Computed values

compound	symmetry	case	theory	remark	result
SeZn	-	Au hopping between interstitial positions, 1+ charge state	hybrid DFT (HSE06)	this method missed its lab check	migration barrier (in all three dimensions) 0.27 eV
beta-NaFeO2-type MgN₂Si	-	Mg antisite on the Si site	hybrid DFT (HSE06)	-	transition level above valence band (-1/-2) 1.68 eV; transition level below conduction band (-1/-2) 3.85 eV
CuSn2As3	Cc	(010) surface, ending in As over CuSnAs	r²SCAN+rVV10	-	work function 4.71 eV
orthorhombic P₄Sr₃	#43	Ge replacing P, Wyckoff 16b, (x, y, z) = (0.08, 0.5, 1.0)	r²SCAN+rVV10 with HSE06 band edges	-	emission width at 300 K (hole capture at charge -1) 0.28 eV
orthorhombic InMg₂N₄P	#31	(230) facet, outermost layer MgIn (out of Mg₄In₂P₂N₄), subsurface N, N, Mg₃InP₂N₄ (out of Mg₄In₂P₂N₄) and N	DFT (r2SCAN)	-	filled surface states above valence top 0.25 eV; empty surface states below conduction bottom 0.32 eV; tensile surface stress averaged over directions 0.2 N/m
β-B₃Si	-	C replacing Si, crystallographic site 8i, (x, y, z) = (0.23, 0.25, 0.56)	r²SCAN with HSE06 band edges	-	emission width at 300 K (hole capture at charge -1) 0.37 eV
tetragonal BaF₄Pd	#140	(100) facet, outermost layer 2 F, subsurface BaPd	DFT (r2SCAN)	-	outer atoms move out from slab middle (F) -0.15 Å
cubic F₃Mg₃N	#221	(210) facet, outermost layer half a plane of MgF₂, subsurface Mg₂NF	DFT (r2SCAN)	-	surface energy 1.47 J/m²
orthorhombic PdS₄U₂	#43	(111) facet, outermost layer half a plane of U, subsurface PdS, from the bulk band edges	DFT (r2SCAN)	-	electron affinity 3.57 eV
wurtzite BeO	-	Li replacing Be complexed with an O-site vacancy	hybrid DFT (HSE06)	some electrons of Li_Be–v_O(-4) may be the host's own; Li_Be–v_O(-4) has rearranged away from the named sites; Li_Be–v_O(-4) may not be converged	net spin moment (charge -4) 1 μB
bixbyite O₃Y₂	-	Al replacing Y, position 8a, x/a = 0, y/b = 0, z/c = 0	hybrid DFT (HSE06)	-	transition level above valence band (+3/+2) 0.34 eV; transition level below conduction band (+3/+2) 5.31 eV; transition level above valence band (+2/0) 0.88 eV; transition level below conduction band (+2/0) 4.77 eV
Zr3Ta3N	Fd-3m	(100) surface, ending in 4 Zr over Zr and, on the other side, ending in Zr over 2 Ta	DFT (r2SCAN)	-	mean surface energy 2.37 J/m²; mean tensile surface stress averaged over directions 0.9 N/m